[r2SCAN + spin-orbit coupling] InSbO4 (P21/c), electrons: peak relaxation-time-normalized power factor at 300 K = 2.0 ×10¹⁰ W/(m K² s), peak relaxation-time-normalized power factor at 600 K = 5.6 ×10¹⁰ W/(m K² s), peak relaxation-time-normalized power factor at 900 K = 10 ×10¹⁰ W/(m K² s)